Computed values

Pd$_{4}$Co$_{3}$Fe$_{8}$Mn (#99)
functional: r2SCAN meta-GGA
compression modulus: 174 GPa

Al$_{3}$SiCP$_{2}$N (#6)
functional: DFT (PBEsol)
computed min. direct gap: 0.481 eV

Pt$_{2}$Fe$_{2}$V (#12), -1% uniaxial strain parallel to [010]
functional: DFT (PBEsol)
remark: doubtful
longest Fe bond length in the first coordination shell: 2.697 angstrom
average Poisson strain: 0.406 %

RuPd3Ni2Si3 (Amm2)
functional: DFT (PBEsol)
formation energy per atom: -0.6 eV per atom

C2Cl16Si6 (P-1), at 4.5 GPa
functional: HSE06+D3(BJ)
computed min. direct gap: 5.757 eV

Ti2TaVGe2 (Immm)
functional: r2SCAN meta-GGA
cell volume per atom: 16 Å3/atom

GaAlSc$_{5}$N$_{7}$ (#160), -1.5% biaxial (0001) strain at constant perpendicular cell length
functional: r2SCAN meta-GGA
computed min. direct gap: 1.331 eV

WTa$_{2}$N$_{3}$ (#174)
functional: TPSS
cell volume per atom: 11 Å3/atom

Mn3FeZn12 (Im-3m)
functional: DFT (PBEsol)
remark: doubtful
magnetic moment per atom: 0.6 μ_B/atom

SnZrPb$_{2}$O$_{6}$ (#25)
functional: HSE06 hybrid DFT
formation energy per atom: -2.0 eV per atom

C6H2Cl2O4 (P21/c), at 6 GPa
functional: r2SCAN+D3(BJ)
remark: without LO-TO splitting
highest-frequency Γ mode without LO–TO splitting: 3061 cm⁻¹

Sn4Si9C (Cm), -1.6% uniaxial strain along [001]
functional: HSE06 hybrid DFT
energy relative to the unstrained structure: 2.868 meV atom⁻¹
uniaxial stress σ (positive in tension): -2.624 GPa

C$_{12}$H$_{12}$N$_{2}$Te$_{2}$ (#2)
functional: DFT-LDA
computed bandgap: 1.2 eV

W$_{3}$Si$_{2}$ (#127), biaxial ε$_{∥}$ = -1%, (001) plane
functional: r2SCAN-L
remark: doubtful
DOS within ~0.2 eV of E$_{F}$: 0.488 states/eV per atom

Hf$_{7}$Cd$_{2}$O$_{16}$ (#148)
functional: DFT (PBEsol)
computed bandgap: 2.7 eV

Al$_{3}$In$_{4}$Sb$_{2}$As$_{5}$ (#160), biaxial ε$_{∥}$ = -1.6%, (10$\bar{1}$0) plane
functional: r2SCAN meta-GGA
unit-cell parameter c: 72.50 angstrom
crystallographic density D$_{x}$: 5.030 g/cm^3
mean distance to the closest neighbouring atom: 2.556 angstrom
shortest Al–neighbor distance in the first coordination shell: 2.427 angstrom
longest Al bond length in the first coordination shell: 2.647 angstrom
out-of-plane strain ε$_{⊥}$ for the (10$\bar{1}$0) orientation: 1.204 %

PtSnZrSe$_{6}$ (#156), biaxial ε$_{∥}$ = +2%, (0001) plane
functional: HSE06+D3
computed bandgap: 0.5 eV

GdCo2Ge2 (I4/mmm)
functional: LDA+U
magnetic moment per atom: 0.0 μ_B/atom

AsTeCl, sheet
functional: HSE06 hybrid DFT
remark: doubtful
electron affinity: 3.6 eV

Cu$_{6}$Co$_{3}$TiZr$_{2}$ (#69)
functional: DFT (PBEsol)
cell volume per atom: 13 Å3/atom

Hg$_{4}$Cd$_{2}$S$_{3}$Se$_{3}$ (#156)
functional: PET-MAD-S 1.6+D3(BJ) (machine-learned potential)
cell volume per atom: 27 Å3/atom

C$_{2}$HBr$_{5}$ (#62), under 1.5 GPa
functional: r2SCAN+D3(BJ)
hole effective mass m$_{h}$* harmonically averaged over directions: 2.023 m_e

Ni2Cu3 (Immm), +1% biaxial strain in the (100) plane
functional: MACE-MPA-0 (machine-learned potential)
energy relative to the unstrained structure: 2.044 meV atom⁻¹
average in-plane stress (tensile positive): 2.811 GPa

Hg$_{5}$MgTe$_{6}$ (#156), +0.5% uniaxial strain parallel to [11$\bar{2}$0]
functional: HSE06 hybrid DFT
computed bandgap: 0.2 eV

Nb$_{2}$Se (#129), biaxial ε$_{∥}$ = +2%, (001) plane
functional: SOGGA
DOS within ~0.2 eV of E$_{F}$: 0.603 states/eV per atom

Sr$_{4}$N$_{4}$ClF (#5)
functional: DFT (PBEsol)
formation energy per atom: -1.4 eV per atom

ErTeBr (#59), lattice fixed to that of ErSeBr
functional: HSE06+D3(BJ)
magnetic moment per atom: 1.0 μ_B/atom

BeHg3S4 (P-43m), at 0.5 GPa
functional: r2SCAN meta-GGA
computed min. direct gap: 0.932 eV

C$_{14}$H$_{4}$Br$_{6}$N$_{4}$ (#2)
functional: PET-MAD-S 1.6+D3(BJ) (machine-learned potential)
compression modulus: 12 GPa

NbRbP$_{2}$O$_{8}$ (#12)
functional: r2SCAN0
computed min. direct gap: 5.464 eV

GaHg$_{2}$NaS$_{4}$ (#121), +2.25% biaxial (001) strain at constant perpendicular cell length
functional: r2SCAN meta-GGA
CBM effective mass: 0.14 m_e

C$_{9}$H$_{8}$INO$_{2}$S (#2), under 6 GPa
functional: r2SCAN meta-GGA
computed bandgap: 2.5 eV